Computed values

PET-OMAD-S (machine-learned potential) run on ilmenite-type calcium stannate, +2% biaxial strain in the (0001) plane, other dimensions held finished: energy relative to the unstrained cell = 11.24 meV/atom, mean in-plane stress, positive in tension = 6.478 GPa